transition-state theory on RPBE with r2SCAN+rVV10's prefactor predicts that an isolated W adatom on Cu(100) under 1.5% biaxial tensile strain (remark: not checked against measurements; functionals disagree on its spin; the prefactor is assumed, and may be tenfold off) has a rate per path of exchange with a surface atom (25 °C) of 7.3e+06 s⁻¹, a rate per path of exchange with a surface atom (100 °C) of 9.4e+07 s⁻¹, a rate per path of exchange with a surface atom (250 °C) of 1.7e+09 s⁻¹ and a rate per path of exchange with a surface atom (400 °C) of 8.7e+09 s⁻¹.